Simulation summary

With RPBE on r2SCAN geometries, we obtain for dissolved Cu in ZrN (space group Fm-3m) (rich limits set by the pure elements or spontaneous vacancies, ignoring other compounds) (remark: the same calculation in r2SCAN missed its lab check) a Zr-rich equilibrium activation enthalpy of diffusion via V_Zr, with its most stable site as the zero of energy of 5.58 eV, an equilibrium activation energy Q for diffusion via N vacancies in the Zr-rich limit, measured from its lowest-energy site of 2.73 eV, an equilibrium activation energy Q for diffusion via Zr vacancies in the N-rich limit, measured from its lowest-energy site of 2.65 eV and a N-rich equilibrium activation enthalpy of diffusion via V_N, with its most stable site as the zero of energy of 7.68 eV.